Crystal  Symmetry  Case  Theory  Remark  Result
HfC  Fm-3m  interstitial Ta  optB86b-vdW on r2SCAN geometries  not checked against measurements  solution energy (against bulk Ta) 9.81 eV
hydroxylated (001) surface of anatase TiO<sub>2</sub> with 4.7 terminal OH groups per nm²  -  C atom (in C2H4O; bonded to 3 H and C) of reacted MeCHO (turned into C2H5O2 (with OH from the slab, on Ti)), θ = 0.78 nm⁻²  r2SCAN+rVV10  the real surface's full reconstruction is left out; other products may be lower  bond length C-H 1.09 Å; bond length C-C 1.51 Å; height above the adsorbate-free surface's top heavy atom 2.4 Å
layer of SiO<sub>2</sub> on top of Si<sub>3</sub>N<sub>4</sub>  -  added P atom (bonded to 3 N at 1.70 to 1.76 Å; 2.1 Å into the amorphous Si3N4 from the interface) at a Si dangling bond (backed by three N) with P in place of the Si (charge 0; 2.1 Å into the amorphous Si3N4 from the interface) in a stack  r2SCAN ΔSCF on HSE06 geometries  atoms' shifts narrowly missed their lab check; one small model of the interface  core-level P 2p3/2 binding energy (from the valence band maximum of amorphous Si3N4, calibrated to one measured line) 130.71 eV
a-InZnO (In:Zn = 5:1)  -  O atom (of a hydroxyl; neighbours In at 2.12 Å (which has 6 O), In at 2.24 Å (4 O), In at 2.50 Å (6 O); H at 1.003 Å; 1.0 Å from the defect) at interstitial H (charge -1; as a hydroxyl; nearest metals Zn at 2.4 Å, In at 2.6 Å, In at 2.9 Å, In at 3.0 Å and In at 3.0 Å)  HSE06 ΔSCF on r2SCAN geometries  a learned potential made the glass; the structure isn't a minimum in HSE06; it may ionize in a larger cell; metals trap two of the electrons, and in HSE06 such forms are almost never as stable as charge +1; includes a lasting rearrangement of the glass; without the cell's charged background, about 0.2 eV higher per unit of positive charge  core-level O 1s binding-energy shift (relative to its element's mean in the defect-free film) 0.88 eV
a-InZnO (In:Zn = 1:3)  -  O atom (bonded to 5 Zn; to 4 Zn without the defect; 2.71 Å from the defect) at an O vacancy (charge +2; the missing O was bonded to 4 Zn; nearest metals Zn at 1.5 Å, Zn at 1.9 Å, Zn at 2.8 Å, Zn at 2.9 Å and Zn at 3.0 Å)  LAK on r2SCAN geometries  such values missed their lab check; a learned potential made the glass; includes a lasting rearrangement of the glass  quadrupole coupling C_Q of ¹⁷O -2.98 MHz
zinc blende GaP  #216  Au substituting for Ga (AuGa), ground-state configuration in each charge state  HSE  not checked against measurements  transition level above valence band (-1/-2) 1.00 eV; pressure coefficient of the transition level's height above the valence band (-1/-2) 7 meV/GPa; pressure coefficient of the transition level's depth below the conduction band (-1/-2) -27 meV/GPa
triclinic Ge<sub>4</sub>SeS<sub>3</sub>  #2  Au substituting for Ge (AuGe), ordered alloy, 2i site coordinated by 2 S and 1 Se, mean distance 2.48 Å  HSE  -  lowest stable charge -3 e
hydroxylated α-cristobalite SiO<sub>2</sub>(101) (single silanols, 4.9 OH/nm²)  -  band of the umbrella of CH3 bonded to Si (3 modes per cell) at the reacting site before the step O-SiMe3* + BCl3 → O-BCl2* + SiMe3Cl (earlier: SiMe3(NMe2) binds at O-H and loses NMe2 as HNMe2), simulation cell of 1.6 nm²  rev-vdW-DF2  such values missed their lab check in r2SCAN+rVV10  harmonic wavenumber (intensity-weighted mean) 1243 cm-1
homogeneous gas reaction in which TaHI<sub>4</sub> and BH<sub>3</sub> swap ligands to yield TaH<sub>2</sub>I<sub>3</sub> and BH<sub>2</sub>I  -  -  r2SCAN-D4//ωB97X-D3(BJ)  not checked against measurements  reaction enthalpy at 298 K 56.5 kJ/mol
a-InGaZnO<sub>4</sub> with 6.9 surface OH sites per nm²  -  band of the O-H stretch of hydrogen-bonded OH bonded to two Zn (one mode per cell) at the reacting site after the step O-H* + Si(OEt)4 → O-Si(OEt)3* + EtOH, simulation cell of 1.2 nm²  GGA-PBEsol  one small patch, and a learned potential made the glass; the product may have lower forms  mean length of the stretching bonds 0.991 Å
the reaction CH2CCH* → CH2CC* + H* on Al/Cu-terminated θ-CuAl2(101)  -  -  rev-vdW-DF2  this method missed its lab check  activation barrier from the adsorbed reactant 1.54 eV
scission of surface-bound Hf(HBr)(NH<sub>2</sub>)Br<sub>2</sub> into surface-bound Hf(NH<sub>2</sub>)Br<sub>2</sub> and HBr on the Hf/N termination of HfN(100)  -  -  harmonic transition-state theory on RPBE//rev-vdW-DF2  a structure isn't fully relaxed; a bond is so stretched that an adsorbate may be little more than its pieces; freeing the products takes more than this barrier; the barrier may be far too high, as the path may not begin at the reactant's lowest pose; only an estimate, as no saddle converged; a reactant or product has no intact minimum  log10 of the forward rate constant in s⁻¹ (200 °C) 8.9; log10 of the forward rate constant in s⁻¹ (300 °C) 9.5; log10 of the forward rate constant in s⁻¹ (400 °C) 9.9
monoclinic HfO<sub>2</sub>  -  Zr–C complex (ZrHf–CO), charge +1, spin 1/2, on the O site with 3 Hf at a mean 2.08 Å, about C1 symmetry, nucleus: O with 1 C at 1.45 Å, 2 Hf at 2.21 Å and 1 Zr at 2.22 Å, 1.45 Å from the atom with the most spin  PBEsol on HSE06 geometries  -  isotropic ¹⁷O hyperfine coupling a -5.86 MHz; axial ¹⁷O hyperfine coupling b (A∥ = a + 2b) -12.3 MHz; quadrupole coupling eQVzz/h of ¹⁷O -6.77 MHz; net spin on the atom (in its Voronoi cell) 0.079 electrons
amorphous Ta<sub>2</sub>N with one added Rh atom  -  relaxed from the largest voids, site-averaged  r²SCAN  this method missed its lab check; a learned potential made the glass; other atoms move most in some hops; an estimate, as the glass settled further at some sites; single hops understate the barrier to diffusion  solution energy at the easiest hop's saddle (against bulk Rh) 1.09 eV
thermal atomic layer deposition of rhodium on Rh(100) from Rh(hfac)(CO)<sub>2</sub> followed by O<sub>2</sub> and then H<sub>2</sub>  -  doses: 10 Pa for 2 s then 100 Pa for 10 s then 100 Pa for 10 s, with 5 s purges, hfac: hexafluoroacetylacetonate  a mean-field microkinetic model on optB88-vdW//rev-vdW-DF2 (worse than guessing on published processes)  this model missed its lab check; the model has no sink for the precursor's carbon, so any that stays limits growth; saturation is unsure, as dense layers rebuild the surface  lowest temperature of the ALD window (scanned from 50 to 400 °C) 50 °C
zircon (ZrSiO<sub>4</sub>)  -  silicon–oxygen divacancy (VSi–VO), charge -3, spin 1/2, about Cs symmetry, nucleus: Si with 4 O at 1.63 to 1.64 Å, 2.93 Å from the atom with the most spin  DD-PBE0 on HSE06 geometries  -  net spin on the atom (in its Voronoi cell) 0.007 electrons